Simulation summary

Calculations on an O atom (bonded to 2 In and 1 Ga; 3.82 Å from the defect) at an O vacancy holding two H (charge +2; as one H on metal and a hydroxyl; the missing O was bonded to 3 In; nearest metals In at 2.0 Å, In at 2.1 Å, In at 2.3 Å, Zn at 3.1 Å and In at 3.2 Å) in InGaZnO4 (amorphous) with LAK on r2SCAN geometries (remark: such values missed their lab check; a learned potential made the glass) yield a quadrupole coupling C_Q of ¹⁷O of 4.83 MHz.